Relaxed structures from a DFT study of interstitial B at the 1/2⟨110⟩ edge dislocation in Ni (Fm-3m)

They can include metastable forms and reference structures, such as a clean host or a free molecule. Learned potentials proposed many of the starting structures, and made any amorphous part.

The defect in the perfect supercell (BNi288, net moment 182.4 μB), relaxed in RPBE with the first 44 atoms held:
289
Lattice="20.1097 0 0 10.0548 18.4719 0 0 0 8.7077" pbc="T T T"
Ni 8.798 2.052 0.726
Ni 16.339 8.21 0.726
Ni 18.853 8.21 0.726
Ni 21.367 8.21 0.726
Ni 18.853 14.367 0.726
Ni 7.541 4.105 1.451
Ni 10.055 4.105 1.451
Ni 17.596 10.262 1.451
Ni 20.11 10.262 1.451
Ni 8.798 0 2.177
Ni 3.771 6.157 2.177
Ni 13.825 6.157 2.177
Ni 18.853 12.315 2.177
Ni 7.541 2.052 2.903
Ni 10.055 2.052 2.903
Ni 17.596 8.21 2.903
Ni 20.11 8.21 2.903
Ni 6.284 4.105 3.628
Ni 8.798 4.105 3.628
Ni 11.312 4.105 3.628
Ni 18.853 10.262 3.628
Ni 18.853 16.42 3.628
Ni 8.798 2.052 5.08
Ni 16.339 8.21 5.08
Ni 18.853 8.21 5.08
Ni 21.367 8.21 5.08
Ni 18.853 14.367 5.08
Ni 7.541 4.105 5.805
Ni 10.055 4.105 5.805
Ni 17.596 10.262 5.805
Ni 20.11 10.262 5.805
Ni 8.798 0 6.531
Ni 3.771 6.157 6.531
Ni 13.825 6.157 6.531
Ni 18.853 12.315 6.531
Ni 7.541 2.052 7.257
Ni 10.055 2.052 7.257
Ni 17.596 8.21 7.257
Ni 20.11 8.21 7.257
Ni 6.284 4.105 7.982
Ni 8.798 4.105 7.982
Ni 11.312 4.105 7.982
Ni 18.853 10.262 7.982
Ni 18.853 16.42 7.982
Ni 0.018 0.03 0
Ni 2.526 0.009 0.003
Ni 5.034 0.003 0.003
Ni 7.543 0.001 0.001
Ni 10.053 0.001 0.001
Ni 12.562 0.003 0.002
Ni 15.069 0.009 0.002
Ni 17.578 0.03 0
Ni 5.028 6.157 0.001
Ni 7.541 6.154 0.002
Ni 10.055 6.154 0.002
Ni 12.568 6.157 0.001
Ni 15.081 6.16 0
Ni 22.624 6.16 0
Ni 7.542 12.289 0.02
Ni 10.054 12.289 0.02
Ni 17.598 12.314 -0.001
Ni 20.109 12.314 -0.001
Ni 1.263 2.065 0.725
Ni 3.775 2.057 0.728
Ni 6.286 2.054 0.727
Ni 11.31 2.054 0.727
Ni 13.82 2.057 0.727
Ni 16.333 2.065 0.725
Ni 18.853 2.066 0.721
Ni 6.284 8.206 0.729
Ni 8.798 8.203 0.73
Ni 11.312 8.206 0.729
Ni 13.826 8.209 0.726
Ni 23.88 8.209 0.726
Ni 8.798 14.357 0.748
Ni 11.334 14.368 0.745
Ni 13.839 14.367 0.727
Ni 16.345 14.366 0.726
Ni 21.361 14.367 0.725
Ni 23.867 14.367 0.726
Ni 26.372 14.368 0.744
Ni 17.595 4.113 1.448
Ni 20.111 4.113 1.448
Ni 2.516 4.109 1.451
Ni 5.029 4.106 1.452
Ni 12.567 4.106 1.452
Ni 15.08 4.109 1.451
Ni 7.541 10.252 1.46
Ni 10.055 10.252 1.46
Ni 12.571 10.259 1.451
Ni 15.084 10.261 1.45
Ni 22.622 10.261 1.45
Ni 25.135 10.259 1.451
Ni 10.074 16.422 1.464
Ni 12.586 16.423 1.451
Ni 15.092 16.421 1.453
Ni 17.599 16.42 1.452
Ni 20.107 16.42 1.452
Ni 22.614 16.421 1.452
Ni 25.119 16.424 1.45
Ni 27.631 16.422 1.464
Ni 1.265 0.008 2.173
Ni 3.777 0.003 2.18
Ni 6.287 0.001 2.179
Ni 11.309 0.001 2.179
Ni 13.819 0.003 2.18
Ni 16.331 0.009 2.173
Ni 18.853 0.006 2.16
Ni 6.284 6.155 2.178
Ni 8.798 6.154 2.179
Ni 11.312 6.155 2.178
Ni 16.339 6.16 2.176
Ni 18.853 6.161 2.175
Ni 21.367 6.16 2.176
Ni 8.798 12.309 2.194
Ni 11.32 12.306 2.181
Ni 13.832 12.311 2.175
Ni 16.342 12.313 2.175
Ni 21.363 12.313 2.175
Ni 23.874 12.312 2.174
Ni 26.386 12.307 2.181
Ni 2.516 2.055 2.903
Ni 5.029 2.054 2.904
Ni 12.566 2.054 2.904
Ni 15.08 2.056 2.903
Ni 17.596 2.063 2.894
Ni 20.11 2.063 2.894
Ni 5.025 8.206 2.903
Ni 7.54 8.202 2.906
Ni 10.056 8.202 2.906
Ni 12.571 8.206 2.903
Ni 15.083 8.209 2.902
Ni 22.622 8.209 2.902
Ni 10.075 14.365 2.89
Ni 12.586 14.363 2.904
Ni 15.092 14.365 2.902
Ni 17.599 14.367 2.902
Ni 20.107 14.367 2.902
Ni 22.614 14.366 2.901
Ni 25.119 14.363 2.903
Ni 27.631 14.365 2.89
Ni 3.771 4.105 3.628
Ni 13.825 4.106 3.628
Ni 16.339 4.109 3.625
Ni 18.853 4.112 3.624
Ni 21.367 4.109 3.626
Ni 8.798 10.249 3.633
Ni 6.278 10.25 3.629
Ni 11.318 10.25 3.63
Ni 13.83 10.258 3.627
Ni 16.341 10.261 3.627
Ni 21.365 10.261 3.627
Ni 23.876 10.258 3.627
Ni 11.333 16.419 3.61
Ni 13.839 16.42 3.628
Ni 16.345 16.42 3.629
Ni 21.361 16.42 3.628
Ni 23.867 16.42 3.627
Ni 26.372 16.419 3.609
Ni 28.907 16.431 3.606
Ni 17.597 0.026 4.334
Ni 20.108 0.026 4.334
Ni 2.515 0 4.356
Ni 5.031 0.001 4.355
Ni 7.542 0.001 4.355
Ni 10.053 0.001 4.355
Ni 12.565 0.002 4.355
Ni 15.081 0 4.356
Ni 5.027 6.155 4.354
Ni 7.541 6.153 4.356
Ni 10.055 6.153 4.356
Ni 12.569 6.155 4.354
Ni 15.083 6.158 4.353
Ni 17.596 6.161 4.352
Ni 20.11 6.16 4.352
Ni 22.623 6.158 4.353
Ni 7.524 12.286 4.354
Ni 10.073 12.286 4.354
Ni 12.581 12.306 4.352
Ni 15.089 12.312 4.352
Ni 17.598 12.313 4.353
Ni 20.108 12.313 4.353
Ni 22.617 12.312 4.351
Ni 25.124 12.306 4.352
Ni 8.798 14.286 4.977
Ni 1.259 2.062 5.076
Ni 3.772 2.054 5.08
Ni 6.285 2.053 5.08
Ni 11.311 2.053 5.08
Ni 13.824 2.054 5.08
Ni 16.337 2.062 5.076
Ni 18.853 2.068 5.073
Ni 6.282 8.202 5.081
Ni 8.798 8.201 5.083
Ni 11.314 8.202 5.081
Ni 13.827 8.206 5.079
Ni 23.878 8.206 5.079
Ni 11.342 14.355 5.07
Ni 13.842 14.363 5.077
Ni 16.346 14.366 5.079
Ni 21.359 14.366 5.078
Ni 23.863 14.363 5.077
Ni 26.363 14.355 5.068
Ni 2.515 4.109 5.804
Ni 5.028 4.104 5.805
Ni 12.568 4.104 5.805
Ni 15.081 4.109 5.804
Ni 17.595 4.113 5.802
Ni 20.11 4.113 5.802
Ni 7.538 10.246 5.809
Ni 10.058 10.246 5.809
Ni 12.575 10.252 5.804
Ni 15.085 10.26 5.804
Ni 22.621 10.26 5.804
Ni 25.131 10.252 5.804
Ni 12.603 16.419 5.807
Ni 15.096 16.42 5.806
Ni 17.599 16.42 5.805
Ni 20.106 16.42 5.805
Ni 22.609 16.42 5.806
Ni 25.102 16.419 5.807
Ni 10.15 16.497 5.753
Ni 27.555 16.497 5.753
Ni 1.273 0.028 6.538
Ni 3.78 0.005 6.533
Ni 6.288 0.001 6.532
Ni 11.308 0.002 6.532
Ni 13.816 0.005 6.533
Ni 16.323 0.027 6.538
Ni 18.852 0.036 6.526
Ni 6.284 6.154 6.532
Ni 8.798 6.153 6.533
Ni 11.312 6.154 6.532
Ni 16.338 6.161 6.53
Ni 18.853 6.162 6.529
Ni 21.367 6.161 6.53
Ni 8.798 12.279 6.537
Ni 11.328 12.288 6.524
Ni 13.835 12.31 6.529
Ni 16.343 12.313 6.53
Ni 21.363 12.313 6.53
Ni 23.871 12.31 6.529
Ni 26.378 12.287 6.524
B 8.798 15.393 6.531
Ni 2.52 2.063 7.258
Ni 5.03 2.055 7.258
Ni 12.566 2.055 7.257
Ni 15.076 2.063 7.257
Ni 17.593 2.069 7.253
Ni 20.112 2.07 7.253
Ni 5.026 8.206 7.258
Ni 7.54 8.202 7.26
Ni 10.055 8.202 7.26
Ni 12.57 8.206 7.258
Ni 15.082 8.21 7.257
Ni 22.623 8.21 7.257
Ni 10.15 14.291 7.31
Ni 27.555 14.29 7.309
Ni 12.603 14.368 7.255
Ni 15.096 14.366 7.256
Ni 17.599 14.367 7.257
Ni 20.106 14.367 7.256
Ni 22.61 14.367 7.256
Ni 25.103 14.368 7.255
Ni 3.773 4.108 7.983
Ni 13.823 4.108 7.983
Ni 16.337 4.113 7.981
Ni 18.853 4.114 7.979
Ni 21.369 4.113 7.981
Ni 8.798 10.247 7.989
Ni 6.282 10.253 7.986
Ni 11.314 10.253 7.986
Ni 13.827 10.261 7.982
Ni 16.34 10.262 7.982
Ni 21.366 10.262 7.982
Ni 23.879 10.261 7.982
Ni 11.342 16.431 7.993
Ni 13.842 16.423 7.985
Ni 16.346 16.421 7.983
Ni 21.359 16.421 7.983
Ni 23.863 16.423 7.984
Ni 26.364 16.433 7.993
Ni 28.907 16.501 8.084
Ni 17.596 6.162 8.706
Ni 20.11 6.162 8.706
Ni 12.57 12.315 8.706
Ni 15.086 12.313 8.707
Ni 22.62 12.313 8.706
Ni 25.136 12.315 8.706
